Compound & Space group & Method & m*_DOS,h (HSE06) [m_e] \\
\hline
trigonal Cd3 S1 Te2 & P3m1, No. 156 & HSE06 with spin-orbit coupling where it matters, at 300 K & 0.46 \\